{"compound": "BaAlBO4", "space_group": "Cm", "method": "r2SCAN meta-GGA", "remark": "signs depend on the cell's orientation", "Pockels tensor component r62 (electronic part) [pm/V]": -0.83, "Pockels tensor component r42 (electronic part) [pm/V]": -0.91, "Pockels tensor component r33 (electronic part) [pm/V]": 1.51, "Pockels tensor component r11 (electronic part) [pm/V]": 1.64, "Pockels tensor component r21 (electronic part) [pm/V]": -0.83, "Pockels tensor component r23 (electronic part) [pm/V]": -0.91}
{"compound": "NiRhF6", "space_group": "R-3", "method": "r2SCAN+U", "μ_0M_s [T]": 0.37}
{"compound": "1T-ZrS2", "space_group": "P-3m1", "method": "r2SCAN+rVV10", "specific heat cv at 298 K [J/g·K]": 0.434}
{"compound": "NiTa3S6", "space_group": "P6322", "method": "DFT (PBEsol)", "ρa(300 K) [μΩ·cm]": 82, "ρ (I ∥ c) at 300 K [μΩ·cm]": 620, "experimental value": "resistivity 240 μΩ cm (298 K, layered crystal)"}
{"compound": "Ca2BiNbO6", "space_group": "Cmc21", "system": "at 300 K", "method": "r2SCAN meta-GGA", "intragranular κ_lat along the a axis (grain size 100 nm) [W/(m K)]": 1.1, "phonon thermal conductivity in the b direction inside one 100 nm grain [W/(m K)]": 0.82, "grain-interior phonon thermal conductivity parallel to c at 100 nm grain size [W/(m K)]": 1.4}
{"compound": "Al3SnB4O12", "space_group": "No. 155", "method": "r2SCAN and HSE06", "remark": "signs depend on the cell's orientation", "piezo coefficient d11 [pC/N]": -0.1, "piezo coefficient d14 [pC/N]": -1.3}
{"compound": "Sr2Mn3Sb2O2", "space_group": "I4/mmm", "system": "at 600 K", "method": "r2SCAN meta-GGA", "remark": "metallic, and in good metals electrons carry most of the heat; the lattice part leaves out scattering by electrons, so may be too high", "lattice thermal conductivity (kL) [W/(m K)]": 1.5, "phonon thermal conductivity of the isotopically pure crystal [W/(m K)]": 1.5, "lattice thermal conductivity at a grain size of 100 nm [W/(m K)]": 1.3, "lattice thermal diffusivity αL [mm²/s]": 0.75, "CV [MJ/(m³ K)]": 2.04, "heat-capacity-weighted anharmonic linewidth (% of frequency)": 6.9}
{"compound": "Ba4TeSeI2", "space_group": "No. 10", "system": "calculated at 300 K", "method": "r2SCAN+rVV10", "remark": "metallic, and in good metals electrons carry most of the heat; the lattice part leaves out scattering by electrons, so may be too high", "lattice thermal conductivity (kL) [W/(m K)]": 5.8, "phonon thermal conductivity of the isotopically pure crystal [W/(m K)]": 5.8, "lattice thermal conductivity at a grain size of 100 nm [W/(m K)]": 4.3, "lattice thermal diffusivity αL [mm²/s]": 5.7, "CV [MJ/(m³ K)]": 1.01, "heat-capacity-weighted anharmonic linewidth (% of frequency)": 1.2}